According to PET-OMat-S (machine-learned potential), InGaAl2N4 (R-3m) (+1% biaxial strain in the (0001) plane) has a volume per atom of 10.1 Å³/atom.

According to r2SCAN, GaBa2O4 (I4/mmm) (remark: doubtful: two programs disagree under PBEsol) has a unit cell dimension c of 13.20 angstrom.

According to HSE12s, Au5Ba (F-43m) has a computed bandgap energy of 0.00 eV. Experimentally, Au5Ba (P6/mmm) has a band gap of 0 eV (a metal, no gap).

At the HSE06 level, ZnBe3SeTe3 (Pm) (+1% biaxial strain in the (100) plane) shows a volume per atom of 22.9 Å³/atom.

At the PBEsol level, Ge5Si2C (P3m1) (-1.5% uniaxial strain along [11-20]) shows a N(E) within ~0.2 eV of EF of 0.097 states/eV per atom, a total energy per atom referenced to zero strain of 1.813 meV per atom and an applied uniaxial stress (σ > 0 for tension) of -2.001 GPa.

According to PET-MAD-S 1.6+D3(BJ) (machine-learned potential), Cs2TaSCl5 (I4mm) (remark: without LO-TO splitting) has a highest-frequency Γ mode without LO–TO splitting of 473 cm-1.

At the PET-OMAD-S (machine-learned potential) level, Cu7Si (Fm-3m) (-0.5% uniaxial strain along [110]) (remark: without LO-TO splitting) shows a highest-frequency Γ mode without LO–TO splitting of 280 cm-1.

At the r2SCAN level, CsRbCaH4 (I4mm) shows a volume per atom of 22.4 Å³/atom.

According to r2SCAN, InGa2Al3As4Sb2 (Cm) (-1.5% uniaxial strain along [100]) has a volume per atom of 25.6 Å³/atom.

At the HSE06 level, Zr2Cu4Se5S (Cm) shows an average nearest-neighbor distance around S (CN = 4) of 2.565 angstrom and an average nearest-neighbor distance around Se (CN = 4) of 2.538 angstrom.

According to PBEsol, Si3As4 (Fd-3m) has a volume per atom of 19.7 Å³/atom.

According to HSE06, TlAlK2Te4 (I-42m) has a formation energy from the elements of -0.77 eV per atom.